According to r2SCAN, CGeSi2 (space group Pmm2) has a lowest optical-branch frequency at the BZ center (negative for an imaginary mode) of 168.4 cm⁻¹.

According to PBE, CoNiRu2Si8 (space group P2/m) (under 6 GPa pressure) has a distance from silicon to the furthest atom in its first coordination sphere of 2.761 Å and a volumetric change of -3.409 %.